Computed values

r²SCAN predicts that a complex of Hf incorporated on the Y sublattice and N incorporated on the O sublattice in cubic yttrium sesquioxide (charge 0, C1 symmetry, local vibrational mode: the only one) has a share of the mode's kinetic energy (on the defect's N) of 0.74, a share of the mode's kinetic energy (on an O 2.82 Å from the defect's N) of 0.03, a share of the mode's kinetic energy (on an O 2.81 Å from the defect's N) of 0.03 and an angle of the motion from a ⟨110⟩ direction (for the defect's N) of 7 degrees.
PBEsol gives the rearranged defect originating from C_Al in nickel monoaluminide (No. 221) (remark: not checked against measurements; a host atom left its site as it relaxed) a formation energy relative to that of C's most stable site (extreme Ni-rich limit, where a native defect costs no energy) of 0.00 eV, a formation energy relative to that of C's most stable site (extreme Al-rich limit, where a native defect costs no energy) of 1.04 eV and a formation energy relative to that of C's most stable site (chemical potentials midway between their two extremes) of 0.23 eV.
r²SCAN+rVV10 gives an individual S atom on the (211) surface of W (remark: not checked against measurements; the program warned about an electronic state; the slab's magnetism may be an artefact) an adsorption energy from the free atom (negative if bound) of -6.251 eV.
LAK with a full core hole on r²SCAN geometries gives an O atom (neighbours Zn at 1.93 Å (which has 4 O), Zn at 1.96 Å (4 O), Zn at 1.99 Å (4 O), Zn at 2.28 Å (4 O)) in non-crystalline In-Zn oxide of metal composition In:Zn = 1:5 (quenched, defect-free, sample ID 4, 1 eV broadening applied, energy calibrant: measured ZnO peak) (remark: not checked against measurements; a learned potential made the glass) a peak cross-section of the O K-edge absorption (1st of 3 peaks) of 1.14 Mb, a peak cross-section of the O K-edge absorption (2nd of 3 peaks) of 0.56 Mb and a peak cross-section of the O K-edge absorption (3rd of 3 peaks) of 0.56 Mb.
RPBE//r²SCAN+rVV10 predicts that the removal of one surface atom as GeCl2(g) on initially bare Ge(100), with buckled dimers (p(2×2)), after adsorbing 6.3 HCl per nm² (1.28 nm² cell) (remark: not checked against measurements; a rebuilt layer, which a real surface needn't reach; an upper bound) has a removal energy (at the easiest site found, with any ligands taken from the surface) of 0.73 eV.
harmonic transition-state theory on rev-vdW-DF2 gives Ta(NH2)I4(ads) → Ta(NH2)I3(ads) + I(ads) on ε-TaN(10-11) (N termination) (remark: this method missed its lab check on barriers) a log10 of the forward rate constant in s⁻¹ (200 °C) of 11.7, a log10 of the forward rate constant in s⁻¹ (300 °C) of 11.8, a log10 of the forward rate constant in s⁻¹ (400 °C) of 11.9 and a log10 of the backward rate constant in s⁻¹ (300 °C, per site at unit coverages) of 0.5.
BEEF-vdW on rev-vdW-DF2 geometries gives an ordered monolayer of the amine C8H19N (R-NH2 → RNH2*, R = octyl) on unmodified TiC (100) surface (remark: not checked against measurements; a small difference, which magnifies errors) a reaction energy per added molecule (on going from 3.57 to 4.29 per nm², negative if favourable) of -1.1 eV and a reaction energy per added molecule (on going from 4.29 to 5.36 per nm², negative if favourable) of -0.8 eV.
HSE06 gives a complex of C incorporated on the O sublattice and Sc incorporated on the Hf sublattice in baddeleyite-type hafnium(IV) oxide (charge +1, spin 1, on the O site with 3 Hf at a mean 2.08 Å, about C1 symmetry, nucleus: O with 1 C at 1.32 Å, 1 Sc at 2.19 Å and 2 Hf at 2.32 to 2.76 Å, 1.32 Å from the atom with the most spin) (remark: the ground state is unsure) a principal ¹⁷O hyperfine value (smallest in size) of 8.55 MHz, a principal ¹⁷O hyperfine value (middle in size) of -18.5 MHz, a principal ¹⁷O hyperfine value (largest in size) of -32.3 MHz and a core-polarization part of the isotropic ¹⁷O hyperfine coupling of 17.8 MHz.